Calculated properties

Calculations on Al3Au5 [#123] with MACE-MPA-0 (machine-learned potential) yield a shear modulus (Hill average) of 25.92 GPa, a Young's modulus (Hill average) of 73.05 GPa, an elastic constant C11 of 151.1 GPa, an elastic constant C12 of 115.1 GPa, an elastic constant C13 of 123.5 GPa and an elastic constant C33 of 193.0 GPa.
With LDA, we obtain for CS14 [#166] (+3% (0001) biaxial strain, out-of-plane dimension fixed) a hole mass (harmonic mean over directions) of 3.334 m_e.
Calculations on ScLuCs2S4 [#166] with GGA-PBEsol yield a lowest optical phonon at the zone centre (negative if imaginary) of 44.41 cm⁻¹.
With r²SCAN, we obtain for AgNb5 [#65] (-0.8% [001] uniaxial strain) a volume of 17.8 Å³ per atom.
Calculations on A15 AlNb3 with LDA yield a density of states within about 0.2 eV of the Fermi level of 1.476 states/eV per atom.
Calculations on Al4Fe5Ge [#123] with r²SCAN (remark: doubtful) yield an elastic constant C44 of 127.1 GPa, a Poisson's ratio (Hill average) of 0.270, a longitudinal speed of sound in a polycrystal of 6.190 km/s, a transverse speed of sound in a polycrystal of 3.475 km/s and an elastic Debye temperature of 503.6 K.
With PET-MAD-S 1.6 (machine-learned potential), we obtain for MgCaSrH6 [#156] a lowest optical phonon at the zone centre (negative if imaginary) of -488.7 cm⁻¹.
Calculations on SiSn [Cm] (-0.5% biaxial strain in the (001) plane) with PET-OMat-S (machine-learned potential) yield a volume of 30.2 Å³ per atom.